| Compound | Symmetry | Case | Functional | Result |
|---|---|---|---|---|
| SiC$_3$ | P$\bar{4}$m2, tetragonal | - | DFT-r2SCAN | highest Γ-point phonon frequency of the simulation cell 1066 cm^-1 |
| Ag-Ni-Pd-Sn compound Ag$_{10}$NiPdSn$_4$ | Fmm2, orthorhombic | - | PET-OMat-S (machine-learned potential) | highest Γ-point phonon frequency of the simulation cell 155.3 cm^-1; energy relative to the composition-weighted average of Ag$_5$NiSn$_2$ and Ag$_5$PdSn$_2$ in their Pmm2 forms -0.425 meV atom⁻¹ |
| Ga$_6$TeSe$_2$S$_3$ | - | freestanding sheet | DFT (LDA) | highest Γ-point phonon frequency of the simulation cell 337.0 cm^-1 |
| Zr$_4$PbSnBa$_2$O$_{12}$ | Amm2, orthorhombic | - | DFT-PBEsol | highest Γ-point phonon frequency of the simulation cell 781.8 cm^-1 |
| cubic scandium mononitride | - | - | DFT-r2SCAN | highest Γ-point phonon frequency of the simulation cell 550.3 cm^-1 |
| LaYAl$_2$O$_6$ (lanthanum yttrium aluminum oxide) | R32, rhombohedral | - | WC | highest Γ-point phonon frequency of the simulation cell 761.1 cm^-1 |
| Cd4TeSe3 | P-43m | - | PET-OMat-S+D3(BJ) (machine-learned potential) | highest Γ-point phonon frequency of the simulation cell 177.5 cm^-1; energy relative to the composition-weighted average of CdTe and CdSe in their F$\bar{4}$3m forms 8.935 meV atom⁻¹ |
| MoSeTe | - | sheet | PET-MAD-S 1.6 (machine-learned potential) | highest Γ-point phonon frequency of the simulation cell 313.8 cm^-1 |
| zinc-blende mercuric selenide | - | - | SevenNet-0 (machine-learned potential) | highest Γ-point phonon frequency of the simulation cell 149.6 cm^-1 |
| TeMoO$_6$ | P4cc, tetragonal | - | SevenNet-l3i5 (machine-learned potential) | highest Γ-point phonon frequency of the simulation cell 1015 cm^-1 |
| Ag$_3$NbS$_4$ (silver niobium sulfide) | P$\bar{4}$3m, cubic | - | DFT-PBEsol | highest Γ-point phonon frequency of the simulation cell 388.4 cm^-1; Poisson's ratio ν$_H$ in the Hill approximation 0.289; isotropic aggregate V$_P$ 3.370 km s⁻¹; transverse elastic wave velocity in the polycrystal 1.836 km s⁻¹; elastic-constant Debye temperature T$_D$ 205.7 K |
| Mg$_2$CaAsN | C2/m, monoclinic | - | DFT-r2SCAN | highest Γ-point phonon frequency of the simulation cell 577.3 cm^-1 |
| Ag2InGaSe4 | I-4 | - | DFT-PBE | highest Γ-point phonon frequency of the simulation cell 219.1 cm^-1; energy relative to the composition-weighted average of AgGaSe$_2$ and AgInSe$_2$ in their I$\bar{4}$2d forms 0.810 meV atom⁻¹ |
| ordered Ba$_{0.5}$Sr$_{0.5}$TiO$_3$ | Fm$\bar{3}$m, cubic | - | DFT-PBE | highest Γ-point phonon frequency of the simulation cell 749.7 cm^-1 |
| AuCu3-type lanthanum tristannide | - | - | DFT-PBE | highest Γ-point phonon frequency of the simulation cell 137.2 cm^-1 |
| ordered Ge$_{0.25}$Sn$_{0.75}$O$_2$ | Immm, orthorhombic | - | DFT-PBE | highest Γ-point phonon frequency of the simulation cell 740.5 cm^-1 |
| ordered Cd$_{0.75}$Zn$_{0.25}$S | P$\bar{4}$3m, cubic | - | Stillinger-Weber (force field) | highest Γ-point phonon frequency of the simulation cell 417.0 cm^-1 |
| ferroelectric lithium tantalate | - | - | DFT-PBEsol | highest Γ-point phonon frequency of the simulation cell 903.4 cm^-1 |